First-principles data

Q: What does HSE06 give for the (11-20) facet of Zn2Hg2S3Te in P3m1 (8.1 Å thick layer)?
A: The conduction band minimum below the vacuum level is 3.96 eV.

Task: estimate the HISS result for the (101) facet of AlNaH4 in I41/a (13.5 Å thick layer).
Answer: conduction band minimum below the vacuum level 0.81 eV

Q: What does HISS+SOC give for the (110) surface of Ba2Se3 in I41md (6.4 Å film)?
A: The conduction band minimum below the vacuum level is 2.47 eV.

Task: estimate the r2SCAN+D3(BJ)-ATM result for the (010) surface of Ag2CdSiSSe3 in Cm (4.1 Å film).
Answer: conduction band minimum below the vacuum level 3.42 eV

Q: What does HSE06+D3 give for a 2D form of Sn2TiS2Se4 in C2/m (N = 2 layers)?
A: The conduction band minimum below the vacuum level is 5.50 eV.

Task: estimate the HSE12s result for a (010)-oriented slab of ZnBeSe2 (film thickness ~8 Å, {110}-oriented with respect to the parent cubic axes, Te in place of the outermost Se).
Answer: conduction band minimum below the vacuum level 3.08 eV

Q: What does HSE06 give for the (110) facet of Ta2Ca2O7 in C2/m (10.9 Å thick layer)?
A: The conduction band minimum below the vacuum level is 1.92 eV.

Task: estimate the r2SCAN result for a (110)-oriented slab of Fr2Se (approximately 15 Å thick, with Cs on the outermost Fr sites).
Answer: conduction band minimum below the vacuum level 1.49 eV

Task: estimate the r2SCAN result for the (10-10) surface of MnSe in P63mc (10.8 Å film) (remark: not the ground state).
Answer: conduction band minimum below the vacuum level 4.08 eV

Q: What does LDA give for an antimony dopant on a sulfur site (Sb(S)) (site 3 of 7) in a sheet of W5S7Se3 (1 of 14 replaced)?
A: The conduction band minimum below the vacuum level is 5.62 eV.

Q: What does r2SCAN+rVV10 give for a 2D form of BiTe2Br4 in P-1 (N = 2 layers)?
A: The conduction band minimum below the vacuum level is 5.72 eV.

Task: estimate the HISS result for a 2D form of Mo2SeTe3 in Cm (N = 2 layers) (remark: doubtful).
Answer: conduction band minimum below the vacuum level 4.31 eV

Q: What does HISS give for neutral selenium on the sulfur site (Se(S)) (site 1 of 9) in a sheet of Mo3W2S9Se (calculated in a cell of 30 atoms) (remark: doubtful)?
A: The conduction band minimum below the vacuum level is 3.92 eV.

Q: What does BLYP give for the (110) surface of RbAgC2 in P4/mmm (18.9 Å film)?
A: The conduction band minimum below the vacuum level is 2.21 eV.

Q: What does rVV10 give for the (001) surface of Ba2HfO4 in I4/mmm (20.0 Å film)?
A: The conduction band minimum below the vacuum level is 1.42 eV.

Task: estimate the LDA result for a 2D form of InSbS4 in P2/m (1L nanosheet).
Answer: conduction band minimum below the vacuum level 6.11 eV

Q: What does PBEsol+D3(BJ) give for a 2D form of Li2TeCl6 in P-31m (N = 2 layers)?
A: The conduction band minimum below the vacuum level is 4.24 eV.

Task: estimate the r2SCAN result for the (010) facet of Y2MgTe4 in C2/m (10.6 Å thick layer).
Answer: conduction band minimum below the vacuum level 3.77 eV

Q: What does MS0 give for the (010) facet of GeSi5 in Pmn21 (H-capped slab of thickness 11.6 Å)?
A: The conduction band minimum below the vacuum level is 3.49 eV.

Task: estimate the r2SCAN+D3(BJ) result for the (010) facet of PdRb2O2 in Cmc21 (5.6 Å thick layer).
Answer: conduction band minimum below the vacuum level 0.39 eV

Q: What does HISS give for the (11-20) facet of ZnCd3S4 in R3m (6.0 Å thick layer)?
A: The conduction band minimum below the vacuum level is 3.55 eV.

Q: What does LDA give for the (11-20) facet of Rb4SeTe in R-3m (11.6 Å thick layer)?
A: The conduction band minimum below the vacuum level is 2.35 eV.

Task: estimate the TASK result for a 2D form of RhInBr6 in C2 (N = 2 layers).
Answer: conduction band minimum below the vacuum level 4.65 eV

Q: What does r2SCAN give for the (001) facet of Ruddlesden–Popper NiK2F4 (6.5 Å thick layer) (remark: not the ground state)?
A: The conduction band minimum below the vacuum level is 1.77 eV.